Computed values

[RPBE//rev-vdW-DF2] CH3C(CH2)O adsorbed on the Mo (110) facet (remark: the same calculation in rev-vdW-DF2 missed its lab check): formation energy E_f with respect to gaseous CH4, H2O and H2 = 2.51 eV
[optB88-vdW//rev-vdW-DF2] C2 adsorbed on the Ru (0001) facet (remark: the same calculation in rev-vdW-DF2 missed its lab check): energy of formation from CH4(g) and H2(g) = 3.04 eV
[r2SCAN meta-GGA] V_O(2H) in amorphous InGaZnO4 obtained with a 270 K/ps quench, site average, EF at the conduction-band edge, referenced to ½O2 and ½H2 (remark: a learned potential made the glass; not checked against measurements): defect formation energy, q = +2 = 2.36 eV, defect formation energy, q = 0 = 3.74 eV
[optB88-vdW//rev-vdW-DF2] atomic N coadsorbed with 9.9 preadsorbed O atoms per nm² on Rh(111), 1.01 nm² of surface per periodic cell (remark: the same calculation in rev-vdW-DF2 missed its lab check on clean surfaces; the layer rearranges into a higher form than its reference, and a lower one may exist; the search may have missed a lower arrangement of the layer): energy of formation from NH3(g) and H2(g) = 1.99 eV, ΔE_ads relative to the clean surface (positive = weaker adsorption) = 1.62 eV